First-principles data

formula, symmetry, system, theory, remark, result
trigonal SnSi5C6, P3m1, under uniaxial strain of -1.5% in the [11-20] direction, LDA, -, mean lateral strain ε_lat 0.237 %
tetragonal GeY2Te4, I-4m2, -, PET-OMat-S (machine-learned potential), without LO-TO splitting, highest phonon wavenumber at q = 0 (without LO–TO splitting) 164 cm-1